Calculated properties

Calculations on a N interstitial defect (Nᵢ) in hexagonal TiB₂ (P6/mmm, No. 191) (P_N₂ = 1 bar, solid solution only, compounds not considered) with r²SCAN+rVV10 on rescaled r²SCAN geometries (remark: not checked against measurements) yield a log10 of the solubility in N atoms per host atom (100 °C) of -66.5, a log10 of the solubility in N atoms per host atom (400 °C) of -38.7 and a log10 of the solubility in N atoms per host atom (800 °C) of -25.7.

Calculations on a Ga dopant on a C site (Ga_C) in 3C-SiC (F-43m, No. 216) (+1 charge state with 2 unpaired e⁻, excluding scattering by free carriers) with r²SCAN + T-matrix and Boltzmann transport (remark: this method missed its lab check on dopants that give free carriers; the defect's scattering is probably a little low; leaves out scattering by the defect's spin or reorientation; may not be converged in the phonon mesh; rough, as its electronic state depends on the k-points) yield a lattice thermal conductivity at 300 K (1e17 defects/cm³) of 498 W/(m K), a lattice thermal conductivity at 300 K (1e18 defects/cm³) of 458 W/(m K), a lattice thermal conductivity at 300 K (1e19 defects/cm³) of 336 W/(m K) and a lattice thermal conductivity at 300 K (1e20 defects/cm³) of 165 W/(m K).

Calculations on a W–vacancy defect pair (W_Hf–Vac_O) in monoclinic HfO₂ (P2₁/c, No. 14) (charge -1, spin 3/2, on the O site with 3 Hf at a mean 2.08 Å, about C1 symmetry, nucleus: Hf with 6 O at 2.04 to 2.25 Å, 2.95 Å from the atom with the most spin) with DD-PBE0 on HSE06 geometries yield a net spin on the atom (in its Voronoi cell) of 0.052 electrons.

Calculations on Cl on O's site next to Mg on Zr's site in monoclinic ZrO2 (P21/c) (charge -2, spin 1/2, on the O site with 3 Zr at a mean 2.09 Å, about C1 symmetry, nucleus: Zr with 7 O at 2.03 to 2.28 Å, 3.98 Å from the atom with the most spin) with DD-PBE0 on HSE06 geometries yield a net spin on the atom (in its Voronoi cell) of 0.024 electrons.

Calculations on NH₃ adsorbed on Ru(10-15) precovered with 1.2 chd per nm² (1.69 nm² cell, chd: 1,3-cyclohexadiene) with optB88-vdW//rev-vdW-DF2 (remark: the same calculation in rev-vdW-DF2 missed its lab check on clean surfaces; the clean surface's cell may differ in width) yield a change in adsorption energy from the clean surface (positive if weaker) of 0.24 eV.

Calculations on a single Ta adatom at an A step (with a square microfacet) of Al(111) with RPBE (remark: the same calculation in r2SCAN+rVV10 missed its lab check on metal adatoms; the adatom is metastable, as it's lower once it enters or rearranges the surface) yield an adsorption energy at the step's foot, from the free atom (negative if bound) of -5.481 eV.

Calculations on the band of the Si-O stretch of OH bonded to Si (mixed with the Si-O stretch of O bonded to Ru and Si; the higher in wavenumber of 2 such; one mode per cell) at the reacting site before the step O-H* + O-Ru(EtCp)* → (O)2Ru* + EtCpH (earlier: Ru(EtCp)(dmpd) binds at O-H and loses dmpd as Hdmpd; dmpd = 2,4-dimethylpentadienyl) on amorphous SiO2 with 4.1 OH per nm² (1.5 nm² cell) with r²SCAN+rVV10 (remark: not checked against measurements; one small patch, and a learned potential made the glass) yield an infrared intensity (per cell, field normal to the surface) of 110 km/mol.

Calculations on Ta diffusing by the vacancy mechanism in cubic ScAl (Pm-3m, No. 221) (substitutional on the Sc site, paired with V_Sc) with RPBE on r²SCAN geometries (remark: not checked against measurements) yield a solute-vacancy binding energy (positive if they attract) of 0.20 eV.

Calculations on thermal ALD of MoSi2 on Si-terminated tetragonal MoSi2(112) from Mo(N(CH3)2)4, then SiHCl3, then H2 (doses: 10 Pa for 2 s then 100 Pa for 10 s then 100 Pa for 10 s, with 5 s purges) with a mean-field microkinetic model on r²SCAN+rVV10//rev-vdW-DF2 (worse than guessing on published processes) (remark: this model missed its lab check; growth from the precursor alone may be false; the model has no sink for the precursor's carbon, so any that stays limits growth; self-limited growth, off the film's composition) yield a net Mo growth per cycle (200 °C) of 0.97 atoms/nm².

With PBEsol on rescaled r²SCAN geometries, we obtain for decohesion at a (111) layer of aluminum atoms substituting for iridium in cubic Ir (Fm-3m, No. 225) (Al areal density 3.91 nm⁻², i.e. 1 per 4 in-plane primitive cells, uncharged cell, interlayer spacing 2.22 Å at the cut) (remark: not checked against measurements) a change in the rigid work of separation per Al atom (from the pure crystal's) of -0.08 eV, a peak traction (in rigid separation, estimated at r2SCAN's peak opening) of 42.7 GPa and a relative change in the peak traction (from the pure crystal's, estimated at r2SCAN's peak opening) of -4.5 %.

Calculations on SiH₂Cl on CO-covered, Si-terminated Mo₃Si(110) (CO coverage 3.0 nm⁻²) (in-plane cell area 1.35 nm²) with rev-vdW-DF2 yield a net Bader charge on the adsorbate of -0.32 e, a work function change on adsorption of 0.18 eV and a highest harmonic wavenumber of the adsorbate of 2103 cm-1.

With r2SCAN meta-GGA, we obtain for an O atom (bonded to 2 Ga and 1 Zn; 2.54 Å from the defect) at an O vacancy holding one H (charge +1; as H on metal; the missing O was bonded to 3 Ga and 1 Zn; nearest metals Ga at 1.8 Å, Ga at 2.0 Å, Ga at 2.4 Å, Zn at 2.6 Å and Ga at 3.6 Å) in In-Ga-Zn oxide (amorphous, 1:4:1 metal atomic ratio) (remark: not checked against measurements; a learned potential made the glass; without the cell's charged background, about 0.2 eV higher per unit of positive charge; with the core hole its sign may differ) an initial-state O 1s binding-energy shift (relative to its element's mean in the defect-free film) of 0.26 eV and an initial-state O 1s binding-energy shift (relative to the same atom without the defect) of 0.35 eV.

With r²SCAN+rVV10 on r²SCAN geometries, we obtain for mode I cleavage on (100) in tetragonal Ti₂N (P4₂/mnm, No. 136) (anti-rutile-type structure, cut between atomic planes 0.46 Å apart, with Ti outermost on both sides) (remark: not checked against measurements; r2SCAN probably overstates the clean faces' magnetism) a relaxed work of separation (both faces together, in the 1×1 cell) of 6.35 J/m², a rigid work of separation (both faces together, unrelaxed) of 7.01 J/m² and a peak traction (in rigid separation, estimated at r2SCAN's peak opening) of 38.7 GPa.

Calculations on a surface Al atom (bonded to 3 N, and to O of the adsorbate; level with the adsorbate-free surface's top heavy atom; Al-N 1.78 to 1.92 Å, Al-adsorbate O 1.82 Å) beside intact adsorbed W(CO)6 on clean AlN(10-10) (θ = 1.08 nm⁻²) with r²SCAN ΔSCF on r²SCAN+rVV10 geometries (remark: its lab check passed, but had no case like this; its calibration, in a metal, may not carry over; at best metastable, as a reacted form is lower; a bond of the surface opens) yield a core-level Al 2p3/2 binding energy (from the vacuum level of the adsorbate-free surface, calibrated to one measured line) of 77.59 eV.

With binary-encounter-Bethe (BEB) theory on G0W0 levels//ωB97X-D3(BJ), we obtain for gaseous SnMe3(OSiH3) (name: trimethyl(siloxo)tin) (remark: not checked against measurements) an electron-impact ionization rate coefficient (Maxwellian electrons, kT = 2 eV) of 3.9e-16 m³/s, an electron-impact ionization rate coefficient (Maxwellian electrons, kT = 3 eV) of 3.6e-15 m³/s, an electron-impact ionization rate coefficient (Maxwellian electrons, kT = 5 eV) of 2.5e-14 m³/s and an electron-impact ionization rate coefficient (Maxwellian electrons, kT = 10 eV) of 1.4e-13 m³/s.

Calculations on SiH3SiHSiH3 adsorbed on Si-terminated C54-TiSi2(111) precovered with 3.9 (Cp) per nm² (in-plane cell area 1.82 nm²) with rev-vdW-DF2 (remark: the layer rearranges into a higher form than its reference, and a lower one may exist; the layer has a lower arrangement that the search missed) yield a shortest bond from adsorbate Si to surface Si of 2.49 Å, a shortest bond from adsorbate Si to surface Ti of 2.58 Å, a shortest bond from adsorbate H to surface Ti of 1.82 Å, a longest Si-H bond length within the adsorbate of 1.72 Å and a longest Si-Si bond length within the adsorbate of 2.43 Å.

With TASK, we obtain for an O vacancy near the interface of nitrided SiO2 on Si0.75Ge0.25(110) strained to Si (z = 0.6 Å into a-SiO₂ (z = 0 at interface 1), bonding neighbors: 2 Si) (remark: one site in one model; shallow levels aren't counted) a stable charge across the gap of Si0.75Ge0.25 of 0.00 e.

With r2SCAN meta-GGA, we obtain for an O atom (bonded to 3 In and 1 Zn; 3.43 Å from the defect) at an O vacancy holding one H (charge +1; as H on metal; the missing O was bonded to 1 In and 2 Ga; nearest metals Ga at 1.7 Å, Ga at 2.2 Å, In at 2.3 Å, In at 3.0 Å and Zn at 3.4 Å) in amorphous In-Ga-Zn oxide (In:Ga:Zn = 2:1:1) (remark: such values missed their lab check; a learned potential made the glass) a quadrupole coupling C_Q of ¹⁷O of 2.07 MHz and a field-gradient asymmetry η of 0.69.

With PBEsol on r²SCAN geometries, we obtain for W on Al's site (2.4 Å into the amorphous Al2O3 from the electrode's outer plane; nearest its centre are W at 0.0 Å, O at 1.9 Å and O at 1.9 Å) in a stack of a-Al₂O₃ between two W(110) contacts (6.2 extra O/nm²) (remark: atoms' shifts narrowly missed their lab check; one small model of the interface; the stack has a lower, rebuilt form; includes a wider rearrangement of the stack) an initial-state O 1s binding-energy shift caused by the defect (one atom 1.9 Å from the defect's centre, the 3rd highest in value of 3 sorts there) of -0.73 eV, an initial-state O 1s binding-energy shift caused by the defect (one atom 1.9 Å from the defect's centre, the 2nd highest in value of 3 sorts there) of 0.02 eV, an initial-state O 1s binding-energy shift caused by the defect (one atom 1.9 Å from the defect's centre, the highest in value of 3 sorts there) of 0.17 eV, an initial-state O 1s binding-energy shift caused by the defect (one atom 2.1 Å from the defect's centre) of -0.03 eV, an initial-state O 1s binding-energy shift caused by the defect (one atom 2.5 Å from the defect's centre) of -1.59 eV and an initial-state W 4f binding-energy shift caused by the defect (one atom 2.7 Å from the defect's centre) of -0.12 eV.

Calculations on a Cu dopant on a Ni site (Cu_Ni) in cubic NiAl (Pm-3m, No. 221) (CsCl prototype, 108 atoms in the defect-free supercell) with r2SCAN meta-GGA (remark: not checked against measurements) yield a site preference energy (by which it's more stable than Cu on Al's site, with the chemical potentials of the host's elements equally far below the pure elements') of 0.43 eV.

With RPBE//r²SCAN+rVV10, we obtain for the etch step (*NH)(*O)SiF2 + HF(g) + H2O(g) → (*O)SiF3···*NH2 + H2O(g) (HF adding across the Si-N back bond, with H2O as the proton's relay; once the site has reacted with 1 HF) on amorphous Si₂N₂O surface bearing 1.7 NH₂ groups, 3.4 OH groups and 3.4 NH groups per square nanometer (reaction at the Si initially bound to F, F, O and N at 1.58, 1.60, 1.62 and 1.68 Å, respectively, 1.18 nm² slab cell) (remark: not checked against measurements; one patch of a glass that a learned potential made; one site of one small amorphous model; the surface is metastable, as it has a lower form) a co-adsorption energy of both molecules before reaction (negative if bound) of -0.92 eV.

Calculations on an orthorhombic (Pca2_1) ZrO₂(001) ferroelectric capacitor with Ti-terminated TiN(111) electrodes at zero bias (8 cation planes thick, rock-salt TiN strained to fit the film, abrupt single-domain model, polarization counted from cubic fluorite, with 1/2 H added for each outermost cation at its top interface, polarized toward the top interface) with PBEsol with a finer k-mesh on r²SCAN+rVV10 geometries (remark: the same calculation in HSE06 missed its lab check) yield an electron barrier (interface that the polarization points away from) of 0.77 eV, an electron barrier (interface that the polarization points toward) of 0.52 eV, a hole barrier (interface that the polarization points away from) of 3.08 eV and a hole barrier (interface that the polarization points toward) of 3.33 eV.

With transition-state theory on r²SCAN+rVV10, we obtain for the reaction Si-O + HCl → Si-Cl + H-O of one molecule with one Si-O bond in amorphous Si₄₀O₇₀ (SiOₓ, x = 1.75) (single site selected for low ETS, d(Si–O) = 1.65 Å, θ(Si–O–Si) = 146°, attacked Si bonded to 3 O + 1 Si, leaving O to 2 Si) (remark: not checked against measurements; the glass is a bond-switching model; may be several orders of magnitude too high; rough, as the saddle's unstable mode wasn't resolved; no tunnelling or back reaction) a log10 of the rate constant in s⁻¹ (once the molecule is beside the bond, 25 °C) of -9.9 and a log10 of the rate per bond in s⁻¹ (in equilibrium with the gas at 1 bar, 25 °C) of -9.9.

With PBE0-D4//rev-vdW-DF2, we obtain for solid Cu(C14H28N3OS)2 (C14H28N3OS has SMILES CC(C)N(C(=O)N=C([S-])N(C(C)C)C(C)C)C(C)C) (molecular crystal, space group P-1, 1 formula unit per primitive cell) (remark: the same calculation in rev-vdW-DF2 missed its lab check on differences between like compounds) a sublimation enthalpy at 298 K of 171.9 kJ/mol.

With rev-vdW-DF2, we obtain for SiHCl₃ adsorbate on RhSi(011) in the MnP structure type (axis setting b < a < c), Si-terminated and precovered with 10.1 F atoms per nm² (in-plane cell area 1.58 nm²) (remark: this method missed its lab check on clean surfaces; the surface itself rearranges; the layer rearranges into a lower form than its reference; may include a further rebuilding of the surface) an adsorption energy (negative if bound) of -0.43 eV.

Calculations on a F interstitial defect (Fᵢ) in cubic Nb (Im-3m, No. 229) (most favorable position, F 6-fold coordinated by Nb) with r2SCAN meta-GGA yield a shortest F-Nb distance of 2.12 Å and a distance of F from the nearest ideal Nb site of 1.66 Å.

With r2SCAN meta-GGA, we obtain for a Zn atom (bonded to 4 O; 3.95 Å from the defect) at an O vacancy holding one H (charge +1; as H on metal; the missing O was bonded to 1 In, 1 Ga and 2 Zn; nearest metals Ga at 1.8 Å, Zn at 2.2 Å, In at 2.5 Å, Zn at 2.9 Å and Ga at 3.2 Å) in In-Ga-Zn oxide (amorphous, 1:1:2 metal atomic ratio) (remark: not checked against measurements; a learned potential made the glass; without the cell's charged background, about 0.2 eV higher per unit of positive charge; with the core hole its sign may differ) an initial-state Zn 1s binding-energy shift (relative to its element's mean in the defect-free film) of -0.06 eV and an initial-state Zn 1s binding-energy shift (relative to the same atom without the defect) of -0.02 eV.

Calculations on an O-vacancy complex (O_C–Vac_C) in cubic diamond (C) (total magnetization (μB): 0 for q = +2, 1 for q = +1) with HISS (remark: may be a broken-symmetry spin state) yield a mass-weighted displacement ΔQ between the charge states (+2/+1) of 0.39 amu^½ Å and a largest displacement of an atom between the charge states (+2/+1) of 0.04 Å.

With rev-vdW-DF2 on r²SCAN+rVV10 geometries, we obtain for one N2 molecule in non-crystalline Hf₂Si₂O₅N₂ (at one cell's bottleneck, in a ring of 2 Hf, 4 Si, 2 N and 4 O atoms, centred 1.79 Å from the nearest atom of the undisturbed glass, closest contact N to O 2.28 Å) (remark: not checked against measurements; a learned potential made the glass; for the intact gas, which may also react with the glass) a barrier to permeation (highest point of the easiest path through the glass, relative to the free gas) of 2.81 eV and a barrier to diffusion (highest point of the easiest path through the glass, relative to the lowest site) of 2.63 eV.

With r²SCAN with a full core hole, we obtain for the O atom (of those within 4 Å) whose 1s level changes most at an O vacancy (charge +2) in non-crystalline Ga-Zn oxide of metal composition Ga:Zn = 1:5 (remark: such values missed their lab check; a learned potential made the glass; some sites include a lasting rearrangement of the glass) a shift of the centroid of the O K-edge absorption (relative to the same atom without the defect, mean over the 3 sites where it's bonded to 3 Zn) of 0.04 eV and a shift of the centroid of the O K-edge absorption (relative to the same atom without the defect, mean over the 7 sites where it's bonded to 4 Zn) of 0.01 eV.

Calculations on a self-supporting film (orientation (001), thickness 2.95 nm) of tetragonal NbAs (I4₁md, No. 109) (asymmetric slab of 20 atomic layers, Nb-terminated top surface) with PBEsol on rescaled r²SCAN geometries (remark: this method missed its lab check on elements' work functions) yield a work function (mean of the top and bottom faces) of 4.48 eV.

With LAK on r²SCAN geometries, we obtain for an O atom (bonded to 1 Ga and 2 Zn at 1.82 to 1.93 Å) in amorphous Ga-Zn oxide (Ga:Zn = 2:1) (defect-free, quenched sample 7) (remark: such values missed their lab check; a learned potential made the glass) a quadrupole coupling C_Q of ¹⁷O of 2.80 MHz.